Task: estimate the HSE result for a C–Si defect pair (C$_\text{O}$–Si$_\text{Hf}$) in baddeleyite-type HfO$_{2}$ (charge -1, spin 1/2, on the O site with 4 Hf at a mean 2.20 Å, about C1 symmetry, nucleus: Hf with 6 O at 2.03 to 2.26 Å and 1 C at 2.38 Å, 2.38 Å from the atom with the most spin) (remark: this charge is never the stable one).
Answer: net spin on the atom (in its Voronoi cell) 0.058 electrons, net s spin on the atom (in its PAW sphere) 0.002 electrons, net p spin on the atom (in its PAW sphere) 0.005 electrons and net d spin on the atom (in its PAW sphere) 0.040 electrons